Q: What does DFT-r2SCAN give for AgPdF3 (space group P21/m)?
A: The ratio of bulk to shear moduli (K/G) is 4.00, the longitudinal wave velocity is 3.00 km s⁻¹, the transverse speed of sound is 1.30 km s⁻¹, the average speed of sound is 1.47 km s⁻¹, the Debye characteristic temperature is 181 K and the amorphous limit of the lattice thermal conductivity is 0.53 W/(m·K).

Q: What does r2SCAN+rVV10 give for Y6GaSb2 (space group P-62m) (remark: metallic, and in good metals electrons carry most of the heat)?
A: The ratio of bulk to shear moduli (K/G) is 1.82, the longitudinal wave velocity is 4.46 km s⁻¹, the transverse speed of sound is 2.51 km s⁻¹, the average speed of sound is 2.79 km s⁻¹, the Debye characteristic temperature is 275 K and the amorphous limit of the lattice thermal conductivity is 0.58 W/(m·K).

Q: What does r2SCAN+rVV10 give for Sr4La2Sb3O2 (space group I4/mmm) (remark: metallic, and in good metals electrons carry most of the heat)?
A: The ratio of bulk to shear moduli (K/G) is 1.74, the longitudinal wave velocity is 4.15 km s⁻¹, the transverse speed of sound is 2.36 km s⁻¹, the average speed of sound is 2.63 km s⁻¹, the Debye characteristic temperature is 255 K and the amorphous limit of the lattice thermal conductivity is 0.52 W/(m·K).

Q: What does DFT-r2SCAN give for Ba3H2As4O14 (space group C2/c)?
A: The ratio of bulk to shear moduli (K/G) is 1.96, the longitudinal wave velocity is 4.04 km s⁻¹, the transverse speed of sound is 2.23 km s⁻¹, the average speed of sound is 2.48 km s⁻¹, the Debye characteristic temperature is 299 K and the amorphous limit of the lattice thermal conductivity is 0.77 W/(m·K).

Task: estimate the r2SCAN+rVV10 result for ZnTe.
Answer: ratio of bulk to shear moduli (K/G) 2.07, longitudinal wave velocity 3.88 km s⁻¹, transverse speed of sound 2.10 km s⁻¹, average speed of sound 2.35 km s⁻¹, Debye characteristic temperature 230 K and amorphous limit of the lattice thermal conductivity 0.49 W/(m·K)
As measured, it has a longitudinal speed of sound of 3.8 km/s (298 K) and a Debye temperature of 223 K (zincblende, from elastic constants, low-temperature limit).

Q: What does DFT-r2SCAN give for Ca2CuZn2As3 (space group P63/mmc)?
A: The ratio of bulk to shear moduli (K/G) is 1.55, the longitudinal wave velocity is 4.98 km s⁻¹, the transverse speed of sound is 2.93 km s⁻¹, the average speed of sound is 3.25 km s⁻¹, the Debye characteristic temperature is 354 K and the amorphous limit of the lattice thermal conductivity is 0.81 W/(m·K).

Q: What does DFT-r2SCAN give for Ni6SiAs (space group P4/mmm) (remark: metallic, and in good metals electrons carry most of the heat)?
A: The ratio of bulk to shear moduli (K/G) is 2.32, the longitudinal wave velocity is 6.30 km s⁻¹, the transverse speed of sound is 3.30 km s⁻¹, the average speed of sound is 3.69 km s⁻¹, the Debye characteristic temperature is 497 K and the amorphous limit of the lattice thermal conductivity is 1.5 W/(m·K).

Q: What does DFT-r2SCAN give for Zr3NbBi (space group C2/m) (remark: metallic, and in good metals electrons carry most of the heat)?
A: The ratio of bulk to shear moduli (K/G) is 2.21, the longitudinal wave velocity is 4.40 km s⁻¹, the transverse speed of sound is 2.34 km s⁻¹, the average speed of sound is 2.61 km s⁻¹, the Debye characteristic temperature is 274 K and the amorphous limit of the lattice thermal conductivity is 0.63 W/(m·K).

Task: estimate the DFT-r2SCAN result for Mn3PdS6 (space group R-3) (remark: metallic, and in good metals electrons carry most of the heat).
Answer: ratio of bulk to shear moduli (K/G) 2.22, longitudinal wave velocity 4.65 km s⁻¹, transverse speed of sound 2.47 km s⁻¹, average speed of sound 2.76 km s⁻¹, Debye characteristic temperature 313 K and amorphous limit of the lattice thermal conductivity 0.78 W/(m·K)

Task: estimate the DFT-r2SCAN result for CeNi9In2 (space group P4/mbm) (remark: metallic, and in good metals electrons carry most of the heat).
Answer: ratio of bulk to shear moduli (K/G) 2.26, longitudinal wave velocity 5.20 km s⁻¹, transverse speed of sound 2.75 km s⁻¹, average speed of sound 3.07 km s⁻¹, Debye characteristic temperature 384 K and amorphous limit of the lattice thermal conductivity 1.1 W/(m·K)

Task: estimate the r2SCAN+rVV10 result for Cs3SbO3 (space group P213).
Answer: ratio of bulk to shear moduli (K/G) 2.76, longitudinal wave velocity 2.58 km s⁻¹, transverse speed of sound 1.28 km s⁻¹, average speed of sound 1.43 km s⁻¹, Debye characteristic temperature 143 K and amorphous limit of the lattice thermal conductivity 0.32 W/(m·K)

Task: estimate the r2SCAN+U result for Rb2KMn2F7 (space group I4/mmm).
Answer: ratio of bulk to shear moduli (K/G) 2.26, longitudinal wave velocity 4.65 km s⁻¹, transverse speed of sound 2.45 km s⁻¹, average speed of sound 2.74 km s⁻¹, Debye characteristic temperature 321 K and amorphous limit of the lattice thermal conductivity 0.82 W/(m·K)

Q: What does DFT-r2SCAN give for Ba6Pt2S (space group R-3) (remark: metallic, and in good metals electrons carry most of the heat)?
A: The ratio of bulk to shear moduli (K/G) is 2.08, the longitudinal wave velocity is 2.30 km s⁻¹, the transverse speed of sound is 1.24 km s⁻¹, the average speed of sound is 1.39 km s⁻¹, the Debye characteristic temperature is 115 K and the amorphous limit of the lattice thermal conductivity is 0.21 W/(m·K).

Q: What does DFT-r2SCAN give for La2PtZn3 (space group Pmm2) (remark: metallic, and in good metals electrons carry most of the heat)?
A: The ratio of bulk to shear moduli (K/G) is 3.58, the longitudinal wave velocity is 3.43 km s⁻¹, the transverse speed of sound is 1.55 km s⁻¹, the average speed of sound is 1.74 km s⁻¹, the Debye characteristic temperature is 183 K and the amorphous limit of the lattice thermal conductivity is 0.45 W/(m·K).

Q: What does DFT-r2SCAN give for ordered Hf0.5Zr0.5Cr2 (space group F222) (remark: metallic, and in good metals electrons carry most of the heat)?
A: The ratio of bulk to shear moduli (K/G) is 1.13, the longitudinal wave velocity is 4.32 km s⁻¹, the transverse speed of sound is 2.75 km s⁻¹, the average speed of sound is 3.02 km s⁻¹, the Debye characteristic temperature is 356 K and the amorphous limit of the lattice thermal conductivity is 0.85 W/(m·K).

Q: What does DFT-r2SCAN give for ZrTiZnAl (space group P4mm) (remark: metallic, and in good metals electrons carry most of the heat)?
A: The ratio of bulk to shear moduli (K/G) is 1.90, the longitudinal wave velocity is 5.80 km s⁻¹, the transverse speed of sound is 3.23 km s⁻¹, the average speed of sound is 3.59 km s⁻¹, the Debye characteristic temperature is 414 K and the amorphous limit of the lattice thermal conductivity is 1.0 W/(m·K).